Calculated properties

When NaGdI4 (space group P2/c) is calculated with r2SCAN, the density is 4.54 g/cm3, the E_hull (compound itself excluded from the hull) is 29 meV atom⁻¹ and the cohesion energy is 3.24 eV/atom.
We ran HSE06 on CsAlO2 (space group Fd-3m, no. 227) and found that its calculated energy band gap is 6.2 eV.